Formula, System, Functional, Remark, r(Ru···Cl) of the scissile bond in the transition structure [Å], "Absolute value of the transition-state imaginary frequency, frozen slab [cm⁻¹]", "q_ads(TS), net Bader charge [e]", ΔZPE‡ (forward) [eV]
the reaction RuCl2(CO)3* → RuCl(CO)3* + Cl* on Ru(0001) precovered with 7.9 NH per nm², 1.02 nm² cell, rev-vdW-DF2, "the barrier may be too high, as the path starts above the reactants' lowest state; the layer rearranges into a higher form than its reference, and a lower one may exist", 3.23, 58, -1.23, -0.01